Relaxed structures from a DFT study of these cases:
- P on Si's site with added H near the interface of SiO2 on Si(001) (model 3)
- P on Si's site near the interface of SiO2 on Si(001) (model 3)

They can include metastable forms and reference structures, such as a clean host or a free molecule. Learned potentials proposed many of the starting structures, and made any amorphous part.

A periodic cell (H7O69PSi132, charge +1, net moment 1 μB), relaxed in r2SCAN:
209
Lattice="10.8886 0 0 0 10.8886 0 0.5359 0.1607 30.0152" pbc="T T T"
O 2.797 8.208 0.147
O 8.307 2.723 0.236
Si 4.38 4.12 0.617
Si 1.641 7.116 0.588
Si 3.916 9.332 0.609
Si 1.268 1.301 0.699
Si 7.428 7.402 0.746
Si 9.118 9.119 0.725
Si 7.234 1.581 0.755
Si 9.422 3.793 0.815
Si 2.801 5.425 1.836
Si 8.308 5.546 1.94
Si 0.067 8.224 1.946
Si 5.556 8.227 1.931
Si 2.815 0.054 1.952
Si 5.662 2.792 2.04
Si 8.285 10.866 2.084
Si 10.919 2.634 2.165
Si 4.211 1.407 3.309
Si 1.473 4.104 3.312
Si 4.196 6.782 3.251
Si 1.423 9.591 3.318
Si 6.966 4.203 3.37
Si 9.7 6.807 3.361
Si 6.825 9.584 3.392
Si 9.61 1.292 3.511
Si 2.803 8.171 4.607
Si 5.514 0.062 4.741
Si 2.843 2.756 4.681
Si 8.278 2.792 4.731
Si 0.146 5.451 4.729
Si 5.543 5.494 4.71
Si 8.265 8.184 4.673
Si 0.124 10.864 4.805
Si 4.123 9.543 6.011
Si 1.483 1.393 6.077
Si 6.893 1.448 6.059
Si 4.195 4.118 6.062
Si 9.669 4.106 6.105
Si 1.494 6.83 6.07
Si 6.918 6.851 6.072
Si 9.607 9.507 6.101
Si 8.283 0.088 7.384
Si 5.545 2.769 7.441
Si 2.854 5.474 7.444
Si 8.269 5.465 7.443
Si 5.488 8.2 7.372
Si 2.819 10.903 7.425
Si 11.018 2.73 7.462
Si 10.997 8.174 7.452
Si 6.663 9.812 8.575
Si 4.158 1.414 8.766
Si 9.645 1.367 8.827
Si 1.516 4.077 8.802
Si 6.943 4.085 8.81
Si 9.738 6.711 8.818
Si 4.22 6.833 8.821
Si 1.483 9.527 8.799
H 7.612 8.793 9.503
Si 5.476 0.115 10.164
Si 2.86 2.739 10.173
Si 8.294 2.73 10.196
Si 0.181 5.378 10.196
Si 5.61 5.458 10.16
Si 2.843 8.182 10.179
Si 11.013 10.862 10.162
P 8.565 7.868 10.389
Si 1.524 1.332 11.528
Si 6.885 1.394 11.543
Si 4.266 4.082 11.547
Si 1.532 6.756 11.535
Si 4.201 9.575 11.522
Si 9.693 4.054 11.568
Si 6.992 6.728 11.611
Si 9.697 9.464 11.565
Si 5.617 8.227 12.815
Si 8.199 10.806 12.802
Si 11.077 2.678 12.884
Si 2.933 5.432 12.911
Si 11.014 8.047 12.89
Si 5.581 2.76 12.999
Si 8.361 5.391 12.987
Si 2.869 10.906 12.961
Si 9.614 1.262 14.064
Si 1.582 4.037 14.248
Si 4.325 6.866 14.207
Si 1.475 9.415 14.166
Si 6.906 9.506 14.286
Si 4.219 1.397 14.392
Si 6.982 4.115 14.391
Si 9.685 6.768 14.374
Si 10.905 10.722 15.407
Si 8.405 2.626 15.546
Si 2.862 8.146 15.538
Si 11.126 5.366 15.624
Si 5.793 5.742 15.679
Si 8.284 8.176 15.67
Si 5.597 10.893 15.693
Si 3.068 2.956 15.778
O 1.075 0.889 16.079
Si 10.128 3.617 16.802
Si 4.239 4.611 16.891
Si 1.817 6.544 16.919
Si 4.022 9.62 16.905
Si 9.428 9.738 16.938
Si 7.287 1.127 16.955
Si 0.842 1.982 17.256
O 2.359 2.578 17.264
Si 6.933 7.119 17.283
O 3.034 5.586 17.451
O 8.363 10.88 17.461
H 3.091 10.551 17.602
O 6.777 1.982 18.242
O 5.041 3.987 18.157
H 9.697 3.99 18.159
O 1.099 7.205 18.218
O 10.012 8.974 18.261
Si 5.393 8.533 18.405
O 11.211 1.163 18.547
Si 6.335 3.39 18.911
O 7.577 4.443 18.919
O 9.585 6.414 18.96
Si 10.641 7.656 18.984
Si 8.008 6.006 19.154
O 6.003 9.815 19.249
O 4.769 7.508 19.53
Si 10.936 1.203 20.143
O 5.867 3.108 20.41
O 9.345 1.148 20.5
O 11.059 8.098 20.478
O 0.69 2.579 20.655
O 7.732 6.315 20.734
Si 5.665 10.39 20.738
O 4.68 0.779 20.769
O 0.719 10.745 20.759
O 3.272 2.952 21.009
Si 4.56 7.653 21.141
Si 4.729 2.328 21.25
O 1.595 4.948 21.396
Si 10.951 9.414 21.42
O 7.053 10.871 21.38
O 3.034 7.252 21.481
O 4.928 9.185 21.543
Si 8.612 0.233 21.637
Si 1.794 3.329 21.561
O 9.37 9.691 21.663
O 5.515 6.658 21.968
Si 7.011 6.098 22.181
Si 2.332 6.056 22.318
O 6.991 4.54 22.639
O 5.215 2.506 22.785
O 0.803 9.149 22.82
O 8.763 0.962 23.061
O 1.528 2.802 23.061
O 3.483 5.234 23.107
O 1.348 6.67 23.436
O 7.698 6.961 23.366
Si 6.21 3.49 23.611
H 1.973 3.216 23.808
Si 0.665 8.03 23.976
O 10.016 7.708 24.252
Si 8.097 1.2 24.507
O 7.219 2.559 24.459
Si 3.923 5.115 24.648
O 5.344 4.358 24.67
Si 8.573 7.205 24.705
O 7.187 10.794 24.911
O 2.746 4.206 25.307
O 4.041 6.572 25.324
O 1.337 8.564 25.327
O 9.319 1.417 25.543
O 8.694 5.799 25.519
O 7.958 8.36 25.672
O 5.438 8.825 25.71
H 2.797 10.576 25.823
Si 6.883 9.55 25.913
O 0.749 2.697 26.149
Si 4.542 7.66 26.415
Si 2.136 9.421 26.439
Si 10.155 2.236 26.646
Si 2.028 3.569 26.604
O 9.348 3.605 26.994
Si 8.955 5.182 26.992
O 3.256 8.404 27.065
O 3.107 2.614 27.334
O 5.28 4.154 27.42
O 6.923 10.179 27.416
O 5.403 6.836 27.526
O 1.628 4.786 27.583
O 1.105 9.962 27.57
O 5.369 1.448 27.729
O 10.172 6.03 27.684
O 7.599 5.354 27.85
O 10.366 1.205 27.889
Si 4.558 2.818 28.005
Si 6.013 5.446 28.096
Si 6.145 0.231 28.475
Si 0.57 5.534 28.541
Si 11.021 10.772 28.573
O 9.899 9.754 29.168
O 1.362 6.738 29.277
H 7.671 7.326 29.33
O 5.086 10.197 29.29
O 7.201 0.927 29.479
O 4.401 3.108 29.597
O 10.908 4.459 29.611
H 2.314 2.399 29.711
O 5.741 5.368 29.703
O 0.936 0.332 29.904

A periodic cell (H7O69PSi132, charge +1, net moment 1 μB), relaxed in r2SCAN:
209
Lattice="10.8886 0 0 0 10.8886 0 0.5359 0.1607 30.0152" pbc="T T T"
O 2.833 8.178 0.146
O 8.338 2.691 0.239
Si 4.417 4.093 0.614
Si 1.677 7.085 0.589
Si 3.951 9.302 0.61
Si 1.303 1.269 0.699
Si 7.479 7.355 0.747
Si 9.163 9.078 0.723
Si 7.265 1.549 0.756
Si 9.455 3.759 0.819
Si 2.841 5.396 1.831
Si 5.606 8.194 1.917
Si 2.849 0.021 1.958
Si 5.693 2.758 2.043
Si 8.344 5.5 1.958
Si 0.114 8.193 1.956
Si 8.317 10.821 2.071
Si 0.066 2.601 2.162
Si 4.26 6.744 3.232
Si 4.246 1.373 3.317
Si 1.512 4.071 3.303
Si 1.483 9.549 3.337
Si 7.006 4.141 3.391
Si 9.736 6.776 3.361
Si 6.859 9.551 3.393
Si 9.655 1.231 3.49
Si 2.909 8.139 4.604
Si 2.875 2.725 4.681
Si 8.312 2.688 4.732
Si 0.186 5.417 4.713
Si 5.583 5.456 4.71
Si 8.299 8.154 4.673
Si 5.552 0.027 4.756
Si 0.164 10.826 4.806
Si 9.709 4.027 6.05
Si 1.58 6.794 6.012
Si 1.522 1.357 6.077
Si 6.932 1.366 6.115
Si 4.234 4.081 6.062
Si 6.957 6.815 6.072
Si 4.205 9.507 6.065
Si 9.644 9.472 6.102
Si 2.884 5.441 7.432
Si 8.307 5.373 7.364
Si 0.213 8.14 7.366
Si 2.852 10.874 7.436
Si 0.16 2.699 7.452
Si 5.579 2.74 7.451
Si 5.582 8.16 7.451
Si 8.316 10.877 7.468
Si 9.931 6.532 8.555
Si 4.195 1.383 8.777
Si 9.655 1.373 8.828
Si 1.549 4.044 8.792
Si 6.956 4.094 8.81
Si 4.211 6.82 8.82
Si 1.478 9.517 8.797
Si 6.84 9.623 8.833
H 8.94 7.513 9.48
Si 5.501 0.089 10.192
Si 2.885 2.716 10.174
Si 8.287 2.737 10.197
Si 0.205 5.358 10.165
Si 5.598 5.471 10.158
Si 2.838 8.19 10.178
Si 11 10.873 10.162
P 8.008 8.426 10.388
Si 1.491 1.362 11.527
Si 4.24 4.111 11.549
Si 9.664 4.101 11.545
Si 1.492 6.784 11.514
Si 4.155 9.608 11.54
Si 6.859 1.433 11.563
Si 6.874 6.845 11.607
Si 9.59 9.572 11.568
Si 10.922 8.076 12.828
Si 11.038 2.727 12.874
Si 2.889 5.469 12.903
Si 8.326 5.489 12.924
Si 5.516 8.264 12.878
Si 8.171 10.902 12.871
Si 5.546 2.802 13.006
Si 2.819 10.945 12.966
Si 9.576 1.36 14.109
Si 1.385 9.454 14.124
Si 1.547 4.07 14.24
Si 4.234 6.905 14.245
Si 6.861 9.548 14.298
Si 4.183 1.43 14.396
Si 6.948 4.199 14.353
Si 9.644 6.81 14.364
Si 10.857 10.774 15.403
Si 2.764 8.201 15.537
Si 8.353 2.721 15.566
Si 11.086 5.398 15.611
Si 5.744 5.788 15.672
Si 8.244 8.216 15.672
Si 5.548 10.925 15.707
Si 3.031 2.994 15.775
O 1.06 0.903 16.088
Si 10.101 3.659 16.819
Si 7.237 1.177 16.95
Si 4.2 4.649 16.889
Si 1.764 6.582 16.913
Si 3.962 9.65 16.91
Si 9.388 9.784 16.936
Si 0.812 2.008 17.252
O 2.324 2.618 17.261
Si 6.892 7.151 17.276
O 2.996 5.634 17.435
O 8.327 10.937 17.445
H 3.055 10.584 17.633
O 6.721 2.012 18.247
O 4.991 4.027 18.162
H 9.719 4.046 18.189
O 1.049 7.23 18.218
O 9.973 9.019 18.26
Si 5.35 8.552 18.398
O 11.183 1.19 18.545
Si 6.287 3.425 18.911
O 7.537 4.469 18.902
O 9.536 6.456 18.947
Si 10.595 7.694 18.978
Si 7.965 6.032 19.146
O 5.963 9.837 19.236
O 4.757 7.519 19.534
Si 10.912 1.222 20.141
O 5.828 3.147 20.414
O 9.323 1.161 20.498
O 11.023 8.122 20.473
O 0.664 2.598 20.658
O 7.704 6.323 20.731
Si 5.644 10.405 20.732
O 4.667 0.798 20.767
O 0.7 10.765 20.754
O 3.245 2.954 21.036
Si 4.551 7.665 21.146
Si 4.71 2.343 21.259
O 1.58 4.961 21.396
Si 10.936 9.434 21.421
O 7.039 10.874 21.368
O 3.025 7.26 21.484
O 4.911 9.2 21.54
Si 8.593 0.248 21.637
Si 1.765 3.342 21.571
O 9.359 9.712 21.681
O 5.507 6.677 21.984
Si 7 6.103 22.185
Si 2.324 6.063 22.319
O 6.981 4.543 22.641
O 5.214 2.507 22.79
O 0.808 9.16 22.808
O 8.736 0.986 23.057
O 1.482 2.824 23.071
O 3.473 5.235 23.106
O 1.345 6.678 23.438
O 7.707 6.955 23.366
Si 6.207 3.493 23.616
H 1.941 3.224 23.817
Si 0.671 8.045 23.969
O 10.02 7.733 24.246
Si 8.089 1.204 24.514
O 7.208 2.562 24.477
Si 3.915 5.112 24.646
O 5.34 4.364 24.67
Si 8.587 7.203 24.701
O 7.189 10.789 24.914
O 2.746 4.19 25.302
O 4.032 6.566 25.328
O 1.353 8.579 25.314
O 9.319 1.413 25.542
O 8.734 5.797 25.511
O 7.963 8.348 25.672
O 5.445 8.812 25.713
H 2.833 10.573 25.825
Si 6.89 9.538 25.912
O 0.764 2.669 26.157
Si 4.547 7.649 26.418
Si 2.157 9.423 26.433
Si 10.163 2.22 26.649
Si 2.042 3.548 26.605
O 9.368 3.597 26.993
Si 8.979 5.175 26.986
O 3.264 8.397 27.068
O 3.128 2.598 27.33
O 5.301 4.135 27.414
O 6.941 10.16 27.417
O 5.406 6.817 27.526
O 1.644 4.766 27.583
O 1.124 9.967 27.559
O 5.389 1.428 27.723
O 10.192 6.017 27.693
O 7.613 5.351 27.827
O 10.364 1.186 27.892
Si 4.582 2.799 27.999
Si 6.03 5.43 28.087
Si 6.165 0.213 28.475
Si 0.591 5.514 28.545
Si 11.037 10.758 28.571
O 9.932 9.72 29.167
O 1.389 6.714 29.282
H 7.728 7.273 29.332
O 5.107 10.18 29.291
O 7.223 0.909 29.475
O 4.434 3.084 29.593
O 10.932 4.436 29.612
H 2.36 2.361 29.712
O 5.775 5.342 29.698
O 0.954 0.315 29.902

A periodic cell (H7O69PSi132, charge +2), relaxed in r2SCAN:
209
Lattice="10.8886 0 0 0 10.8886 0 0.5359 0.1607 30.0152" pbc="T T T"
O 2.828 8.188 0.148
O 8.334 2.699 0.24
Si 4.416 4.101 0.602
Si 1.672 7.094 0.576
Si 3.947 9.314 0.6
Si 1.295 1.276 0.687
Si 7.261 1.555 0.746
Si 7.471 7.365 0.743
Si 9.157 9.088 0.719
Si 9.452 3.768 0.809
Si 2.837 5.405 1.823
Si 2.845 0.034 1.949
Si 0.111 8.202 1.95
Si 5.596 8.204 1.917
Si 5.688 2.764 2.036
Si 8.338 5.509 1.951
Si 8.314 10.836 2.077
Si 0.061 2.609 2.158
Si 4.244 6.753 3.23
Si 4.242 1.381 3.31
Si 1.511 4.077 3.29
Si 1.476 9.565 3.326
Si 6.997 4.154 3.381
Si 9.73 6.786 3.351
Si 6.851 9.562 3.386
Si 9.65 1.253 3.494
Si 2.894 8.158 4.608
Si 2.87 2.734 4.677
Si 8.297 2.712 4.741
Si 0.184 5.425 4.702
Si 5.571 5.464 4.702
Si 8.294 8.162 4.664
Si 5.546 0.035 4.751
Si 0.16 10.839 4.801
Si 1.58 6.781 6.009
Si 1.527 1.357 6.074
Si 6.929 1.365 6.113
Si 9.731 4.032 6.051
Si 4.237 4.08 6.056
Si 6.95 6.822 6.055
Si 4.208 9.511 6.063
Si 9.639 9.479 6.088
Si 5.575 2.736 7.449
Si 2.892 5.444 7.432
Si 8.282 5.377 7.368
Si 0.209 8.158 7.371
Si 5.58 8.156 7.448
Si 2.857 10.876 7.435
Si 0.163 2.693 7.455
Si 8.322 10.882 7.465
Si 9.971 6.484 8.495
Si 4.184 1.393 8.78
Si 9.654 1.373 8.832
Si 1.537 4.06 8.78
Si 6.948 4.082 8.82
Si 4.212 6.822 8.823
Si 1.489 9.522 8.807
Si 6.84 9.626 8.822
H 8.85 7.544 9.45
Si 5.496 0.095 10.195
Si 2.872 2.73 10.182
Si 8.285 2.73 10.203
Si 0.186 5.375 10.192
Si 5.591 5.466 10.159
Si 2.845 8.19 10.183
Si 11.007 10.879 10.163
P 8.05 8.383 10.363
Si 1.498 1.361 11.535
Si 1.506 6.788 11.526
Si 4.161 9.606 11.546
Si 6.859 1.426 11.569
Si 4.243 4.104 11.556
Si 9.656 4.087 11.559
Si 6.883 6.82 11.613
Si 9.618 9.557 11.569
Si 10.933 8.064 12.847
Si 11.045 2.72 12.883
Si 2.895 5.46 12.912
Si 8.332 5.477 12.943
Si 5.532 8.263 12.875
Si 8.168 10.878 12.863
Si 5.549 2.793 13.014
Si 2.827 10.941 12.973
Si 9.582 1.339 14.1
Si 1.397 9.448 14.132
Si 4.25 6.894 14.244
Si 1.551 4.066 14.251
Si 6.868 9.538 14.308
Si 4.187 1.424 14.405
Si 6.948 4.188 14.364
Si 9.648 6.804 14.379
Si 10.862 10.764 15.41
Si 2.78 8.191 15.536
Si 8.357 2.701 15.558
Si 11.088 5.39 15.622
Si 5.751 5.782 15.684
Si 8.248 8.209 15.684
Si 5.552 10.918 15.713
Si 3.037 2.987 15.785
O 1.059 0.908 16.076
Si 10.101 3.646 16.817
Si 4.205 4.643 16.901
Si 1.769 6.577 16.92
Si 3.966 9.644 16.914
Si 9.393 9.779 16.948
Si 7.24 1.169 16.956
Si 0.815 1.998 17.259
O 2.326 2.608 17.264
Si 6.896 7.147 17.289
O 2.998 5.627 17.437
O 8.33 10.931 17.446
H 3.048 10.582 17.616
O 6.726 2.014 18.243
O 5 4.024 18.169
H 9.694 4.03 18.179
O 1.055 7.236 18.214
O 9.975 9.012 18.266
Si 5.35 8.551 18.41
O 11.182 1.172 18.541
Si 6.294 3.421 18.921
O 7.543 4.466 18.904
O 9.546 6.447 18.943
Si 10.601 7.688 18.988
Si 7.976 6.025 19.158
O 5.96 9.839 19.236
O 4.752 7.515 19.533
Si 10.919 1.213 20.143
O 5.838 3.136 20.42
O 9.329 1.155 20.497
O 11.028 8.116 20.479
O 0.676 2.592 20.642
O 7.714 6.322 20.737
Si 5.646 10.403 20.74
O 4.668 0.794 20.776
O 0.708 10.757 20.754
O 3.253 2.958 21.03
Si 4.548 7.66 21.149
Si 4.712 2.34 21.266
O 1.579 4.956 21.396
Si 10.943 9.431 21.428
O 7.045 10.869 21.366
O 3.022 7.256 21.483
O 4.915 9.194 21.541
Si 8.598 0.246 21.64
Si 1.771 3.337 21.566
O 9.366 9.71 21.686
O 5.506 6.667 21.975
Si 7 6.1 22.189
Si 2.323 6.058 22.32
O 6.984 4.54 22.642
O 5.212 2.508 22.797
O 0.816 9.156 22.814
O 8.739 0.989 23.057
O 1.486 2.809 23.061
O 3.476 5.233 23.104
O 1.345 6.672 23.442
O 7.696 6.958 23.37
Si 6.208 3.493 23.621
H 1.938 3.208 23.811
Si 0.669 8.038 23.971
O 10.016 7.729 24.238
Si 8.09 1.205 24.513
O 7.21 2.563 24.481
Si 3.917 5.114 24.644
O 5.343 4.367 24.674
Si 8.585 7.204 24.7
O 7.19 10.789 24.911
O 2.749 4.192 25.302
O 4.03 6.568 25.328
O 1.342 8.568 25.324
O 9.317 1.412 25.547
O 8.73 5.797 25.51
O 7.965 8.348 25.675
O 5.445 8.815 25.708
H 2.814 10.577 25.815
Si 6.891 9.539 25.906
O 0.761 2.674 26.155
Si 4.544 7.655 26.413
Si 2.151 9.423 26.429
Si 10.161 2.225 26.647
Si 2.04 3.551 26.599
O 9.367 3.601 27
Si 8.975 5.178 26.983
O 3.265 8.406 27.068
O 3.123 2.601 27.334
O 5.296 4.143 27.417
O 6.94 10.161 27.414
O 5.402 6.827 27.529
O 1.643 4.768 27.581
O 1.123 9.965 27.566
O 5.392 1.438 27.726
O 10.185 6.022 27.696
O 7.612 5.356 27.831
O 10.367 1.196 27.897
Si 4.577 2.805 27.995
Si 6.028 5.44 28.081
Si 6.166 0.218 28.465
Si 0.589 5.52 28.534
Si 11.035 10.764 28.565
O 9.924 9.731 29.169
O 1.385 6.722 29.276
H 7.718 7.284 29.329
O 5.106 10.19 29.289
O 7.223 0.905 29.477
O 4.428 3.089 29.594
O 10.938 4.448 29.617
H 2.347 2.376 29.705
O 5.774 5.352 29.698
O 0.948 0.314 29.907

A periodic cell (H7O69PSi132, charge +2), relaxed in r2SCAN:
209
Lattice="10.8886 0 0 0 10.8886 0 0.5359 0.1607 30.0152" pbc="T T T"
O 2.822 8.197 0.145
O 8.331 2.715 0.235
Si 4.405 4.112 0.609
Si 1.664 7.105 0.576
Si 3.944 9.318 0.596
Si 1.291 1.292 0.687
Si 7.259 1.57 0.744
Si 7.458 7.389 0.744
Si 9.15 9.108 0.723
Si 9.448 3.785 0.805
Si 2.825 5.418 1.829
Si 2.85 0.047 1.936
Si 8.334 5.532 1.938
Si 0.103 8.216 1.947
Si 5.58 8.21 1.925
Si 5.688 2.778 2.033
Si 8.312 10.857 2.077
Si 0.059 2.633 2.154
Si 4.239 1.395 3.305
Si 1.498 4.099 3.306
Si 4.22 6.767 3.251
Si 1.486 9.576 3.312
Si 6.991 4.183 3.367
Si 9.726 6.799 3.351
Si 6.848 9.574 3.377
Si 9.643 1.284 3.495
Si 2.857 8.16 4.635
Si 5.538 0.037 4.738
Si 2.871 2.748 4.67
Si 8.316 2.777 4.729
Si 0.171 5.449 4.719
Si 5.559 5.468 4.704
Si 8.279 8.173 4.656
Si 0.188 10.873 4.769
Si 9.689 9.481 6.035
Si 1.528 1.389 6.076
Si 6.891 1.443 6.055
Si 4.215 4.097 6.068
Si 9.699 4.104 6.097
Si 1.511 6.821 6.07
Si 6.949 6.814 6.055
Si 4.182 9.536 6.061
Si 8.536 0.245 7.217
Si 0.187 2.759 7.443
Si 8.283 5.444 7.434
Si 2.86 5.457 7.438
Si 5.53 8.119 7.404
Si 2.84 10.887 7.438
Si 5.56 2.753 7.464
Si 11.014 8.166 7.456
H 7.79 10.215 8.322
Si 4.202 1.36 8.782
Si 9.721 1.435 8.847
Si 1.518 4.104 8.82
Si 6.942 4.091 8.817
Si 4.197 6.801 8.842
Si 9.653 6.782 8.804
Si 1.483 9.526 8.806
Si 6.701 9.32 9.034
Si 2.869 2.716 10.179
Si 8.282 2.736 10.201
Si 5.587 5.441 10.177
Si 11.014 5.425 10.189
P 8.278 8.087 10.201
Si 2.827 8.178 10.191
Si 5.492 10.939 10.246
Si 11.01 10.862 10.171
Si 1.503 1.344 11.54
Si 1.498 6.763 11.539
Si 9.604 9.488 11.513
Si 6.884 1.4 11.573
Si 4.239 4.077 11.563
Si 9.672 4.074 11.57
Si 6.939 6.772 11.59
Si 4.143 9.566 11.58
Si 10.94 8.059 12.847
Si 8.185 10.824 12.834
Si 11.054 2.698 12.888
Si 2.899 5.436 12.915
Si 5.573 8.225 12.851
Si 5.556 2.767 13.012
Si 8.333 5.432 12.964
Si 2.821 10.922 12.992
Si 9.594 1.289 14.081
Si 1.402 9.422 14.149
Si 4.282 6.862 14.228
Si 1.556 4.045 14.259
Si 6.879 9.514 14.3
Si 4.194 1.404 14.409
Si 6.954 4.148 14.379
Si 9.655 6.784 14.374
Si 10.873 10.74 15.421
Si 8.373 2.654 15.547
Si 2.805 8.157 15.524
Si 11.094 5.374 15.625
Si 5.765 5.753 15.691
Si 8.26 8.19 15.68
Si 5.563 10.894 15.707
Si 3.046 2.97 15.79
O 1.064 0.896 16.076
Si 10.104 3.622 16.809
Si 4.213 4.625 16.909
Si 1.781 6.558 16.919
Si 3.977 9.618 16.904
Si 7.25 1.144 16.956
Si 9.4 9.757 16.954
Si 0.822 1.984 17.261
O 2.336 2.59 17.269
Si 6.909 7.13 17.289
O 3.005 5.606 17.444
O 8.332 10.903 17.456
H 3.052 10.556 17.598
O 6.736 2.001 18.234
O 5.006 4.008 18.179
H 9.675 4 18.165
O 1.067 7.229 18.209
O 9.977 8.991 18.273
Si 5.359 8.536 18.408
O 11.19 1.158 18.543
Si 6.306 3.405 18.922
O 7.552 4.453 18.909
O 9.563 6.425 18.948
Si 10.613 7.67 18.991
Si 7.99 6.011 19.159
O 5.962 9.828 19.234
O 4.757 7.503 19.531
Si 10.928 1.201 20.145
O 5.856 3.114 20.422
O 9.338 1.145 20.498
O 11.04 8.101 20.481
O 0.688 2.58 20.642
O 7.723 6.315 20.735
Si 5.652 10.391 20.738
O 4.673 0.783 20.78
O 0.715 10.744 20.755
O 3.266 2.953 21.024
Si 4.552 7.649 21.147
Si 4.721 2.329 21.267
O 1.586 4.946 21.4
Si 10.949 9.418 21.428
O 7.052 10.858 21.362
O 3.026 7.247 21.482
O 4.921 9.182 21.539
Si 8.604 0.234 21.638
Si 1.782 3.327 21.564
O 9.371 9.698 21.681
O 5.511 6.656 21.971
Si 7.006 6.094 22.187
Si 2.328 6.051 22.323
O 6.991 4.536 22.641
O 5.217 2.504 22.798
O 0.815 9.146 22.818
O 8.745 0.977 23.055
O 1.503 2.796 23.06
O 3.483 5.228 23.106
O 1.353 6.666 23.446
O 7.699 6.957 23.367
Si 6.215 3.49 23.62
H 1.959 3.196 23.808
Si 0.671 8.029 23.977
O 10.02 7.712 24.245
Si 8.097 1.202 24.509
O 7.219 2.562 24.477
Si 3.926 5.113 24.645
O 5.351 4.366 24.674
Si 8.582 7.201 24.7
O 7.193 10.791 24.91
O 2.758 4.192 25.304
O 4.04 6.568 25.327
O 1.339 8.565 25.33
O 9.324 1.413 25.542
O 8.712 5.794 25.514
O 7.966 8.35 25.672
O 5.446 8.82 25.714
H 2.814 10.572 25.817
Si 6.894 9.542 25.906
O 0.762 2.684 26.155
Si 4.548 7.656 26.414
Si 2.15 9.42 26.433
Si 10.163 2.229 26.644
Si 2.042 3.558 26.602
O 9.363 3.601 27
Si 8.97 5.178 26.986
O 3.265 8.402 27.068
O 3.12 2.607 27.341
O 5.297 4.146 27.423
O 6.948 10.17 27.412
O 5.408 6.83 27.529
O 1.646 4.78 27.58
O 1.127 9.966 27.574
O 5.387 1.441 27.733
O 10.184 6.026 27.686
O 7.614 5.355 27.847
O 10.37 1.2 27.893
Si 4.575 2.81 28.002
Si 6.028 5.443 28.088
Si 6.169 0.222 28.465
Si 0.587 5.53 28.529
Si 11.036 10.77 28.567
O 9.922 9.742 29.171
O 1.379 6.733 29.275
H 7.701 7.312 29.329
O 5.116 10.183 29.286
O 7.223 0.913 29.479
O 4.424 3.096 29.601
O 10.935 4.458 29.611
H 2.34 2.387 29.7
O 5.765 5.362 29.704
O 0.943 0.326 29.912
